tetragonal Ir2Ti2Lu (I4/mmm) / PBEsol+SOC / density of electronic states g(E) within roughly 0.4 eV on either side of the Fermi level: 0.817 states/eV per atom
Co2Ni (Pnma) / SOGGA / density of electronic states g(E) within roughly 0.4 eV on either side of the Fermi level: 1.092 states/eV per atom / spin polarization P close to the Fermi level: -63.24 % / highest spin moment of any atom: 1.647 μ_B
tetragonal Pt3SrB (P4mm) / vdW-DF3-opt1 / density of electronic states g(E) within roughly 0.4 eV on either side of the Fermi level: 0.358 states/eV per atom
CaF2-type platinum dialuminide / WC / density of electronic states g(E) within roughly 0.4 eV on either side of the Fermi level: 0.394 states/eV per atom
body-centered cubic metallic silver / GGA-PBEsol / density of electronic states g(E) within roughly 0.4 eV on either side of the Fermi level: 0.275 states/eV per atom / elastic modulus C11: 107.9 GPa / elastic modulus C12: 118.9 GPa / elastic modulus C44: 67.57 GPa
Sc3Ru2Co (P4/mmm) / HSE06 / density of electronic states g(E) within roughly 0.4 eV on either side of the Fermi level: 0.400 states/eV per atom
tetragonal RuNiSrSiGe (P-4m2), 2:2 superlattice / GGA-PBEsol (remark: doubtful: the k-mesh, or the interpolation on it, may be too coarse) / density of electronic states g(E) within roughly 0.4 eV on either side of the Fermi level: 0.472 states/eV per atom
orthorhombic ordered Pd3Se0.5S0.5 (Amm2), 1:1 superlattice / r²SCAN / density of electronic states g(E) within roughly 0.4 eV on either side of the Fermi level: 0.504 states/eV per atom
CaCe3Se4 (Cmmm) / GGA-PBEsol / density of electronic states g(E) within roughly 0.4 eV on either side of the Fermi level: 3.044 states/eV per atom / spin polarization P close to the Fermi level: 62.67 % / highest spin moment of any atom: 0.894 μ_B
PdAl (Pnma) / r²SCAN / density of electronic states g(E) within roughly 0.4 eV on either side of the Fermi level: 0.249 states/eV per atom
trigonal Al2PdNiMg4 (P-3m1), 2:2 superlattice / HSE06 (remark: doubtful: the k-mesh, or the interpolation on it, may be too coarse) / density of electronic states g(E) within roughly 0.4 eV on either side of the Fermi level: 0.267 states/eV per atom
rutile vanadium(IV) oxide (P42/mnm) / r²SCAN / density of electronic states g(E) within roughly 0.4 eV on either side of the Fermi level: 0.463 states/eV per atom / spin polarization P close to the Fermi level: 99.58 % / highest spin moment of any atom: 0.959 μ_B